Simulation summary

r²SCAN run on V-Cr compound V₄Cr (#166) finished: magnetisation = 0.26 T, spin polarisation at Fermi level = -8 %
r²SCAN run on Ag₄Cu₂F₉ (silver copper fluoride) (#15) finished: magnetisation = 0.17 T, spin polarisation at Fermi level = -100 %
r²SCAN run on Cr-Pd-Pt compound CrPd₁₂Pt₃ (#123) finished: magnetisation = 0.037 T, spin polarisation at Fermi level = -41 %
r2SCAN+U run on Sr₂Cr(CO₃)F₅ (#14) finished: magnetisation = 0.22 T
r²SCAN run on Mn3Ni12Ga (P4/mmm) finished: magnetisation = 1.14 T, spin polarisation at Fermi level = -36 %
r²SCAN run on CrAsTe (#198) finished: magnetisation = 0.54 T
r2SCAN+rVV10 run on MgInPuCl₆ (magnesium indium plutonium chloride) (#163) finished: magnetisation = 0.22 T
r2SCAN+U run on KCaNpBr₆ (potassium calcium neptunium bromide) (#163) finished: magnetisation = 0.14 T
r2SCAN+U run on Na₂PbNpF₈ (sodium lead neptunium fluoride) (#47) finished: magnetisation = 0.20 T
r²SCAN run on EuNiGe (europium nickel germanide) (#14) finished: magnetisation = 1.33 T, spin polarisation at Fermi level = 59 %
r²SCAN run on Gd3BiRh4O14 (R-3m) finished: magnetisation = 1.02 T, spin polarisation at Fermi level = -30 %
r2SCAN+rVV10 run on VW₂Se₄S₂ (#156) finished: magnetisation = 0.066 T, spin polarisation at Fermi level = 22 %